Calculated properties

At the r2SCAN+rVV10 level, Ba3Zn2Bi4 (C2/m) shows an electrons per atom (filled shells, Bi 6p) of 4.4 and a band centre from the Fermi level (filled shells, Bi 6p) of -2.21 eV. According to r2SCAN, SrY2Ag2 (P4/mbm) has a nearest neighbours (Ag–Ag) of 3.06 Å, a nearest neighbours (Y–Ag) of 3.11 Å and a nearest neighbours (Sr–Ag) of 3.33 Å. According to r2SCAN, MnIr2Al4 (R-3m) has a nearest neighbours (Ir–Al) of 2.48 Å and a nearest neighbours (Mn–Al) of 2.67 Å. According to r2SCAN+rVV10 shifted to the HSE06 gap, BaEu2I6 (P-31m) has a refractive index at 589 nm (across c) of 1.87 and a refractive index at 589 nm (along c) of 1.84. According to HSE06, PaOCl (C2/m) has a calculated band gap of 1.20 eV. At the r2SCAN+rVV10 level, NiGeTe4 (P2/m) shows a nearest neighbours (Ni–Te) of 2.58 Å and a nearest neighbours (Ge–Te) of 2.78 Å. According to r2SCAN, LiAg3Te2 (C2/m) has a field gradient Vzz (Li) of 0.06 ×10²¹ V/m², a field gradient's asymmetry (Li) of 0.64, a quadrupole coupling size (Li) of 0.058 MHz and a highest NQR line (Li) of 0.031 MHz. At the r2SCAN level, Tb3Ni6Ga2 (Im-3m) shows a unscreened plasma energy of free electrons of 2.15 eV, a lowest plasmon of 14.47 eV, a plasmonic quality −ε1/ε2 at 633 nm of 0.56, a sunlight absorbed by an opaque piece of 38 %, a daylight through a 10 nm film of 22 % and a mean interband ε2 from 800 to 2500 nm of 47. According to r2SCAN+U+rVV10, Bi3Mn4O12(NO3) (P312) has a hole mass (in the ab plane) of 1.0 m_e and a hole mass (along c) of 1.7 m_e. At the r2SCAN level, NiPdCu3 (P-1) shows a formation energy of -0.01 eV/atom. According to r2SCAN+U, ZnCoGeO4 (P4122) has a formation energy of -1.70 eV/atom. According to r2SCAN, HfNbN2 (Pbcm) has a colour CIELAB (L*) of 67, a colour CIELAB (a*) of -1, a colour CIELAB (b*) of -2 and a colour CIELAB (C*) of 2. At the r2SCAN+rVV10 level, Ce4Sb3 (I-43d) shows a magnetisation of 0.37 T and a spin polarisation at Fermi level of 71 %. At the r2SCAN level, Hf3TiSb2 (Immm) shows a volume of 21.0 Å³/atom. At the r2SCAN level, Ag2In2SiS6 (Cc) shows a hole mass (along b) of 1.1 m_e, a hole mass (along c) of 1.2 m_e and a hole mass (normal to the bc plane) of 3.0 m_e. At the r2SCAN level, Rb2Ti2O5 (C2/m) shows an electron effective mass of 3.50 m_e.